Simulation summary

monoclinic hafnium oxide, W-Mg pair (W_Hf–Mg_Hf), charge +1, spin 1/2, about C1 symmetry, nucleus: W with 7 O at 1.80 to 2.24 Å, part of the defect, 3.7 Å from the atom with the most spin by DD-PBE0 on HSE06 geometries (remark: this charge is never the stable one) => atomic spin population (Voronoi partitioning) -0.001 electrons
beta-silicon carbide, Cu incorporated on the Si sublattice (Cu_Si), 3C polytype, charge +1, spin 1, about C3v symmetry, nucleus: Si with 4 C at 1.87 to 1.90 Å, 3.13 Å from the atom with the most spin, mean of 3 alike by PBEsol on HSE06 geometries => atomic spin population (Voronoi partitioning) 0.007 electrons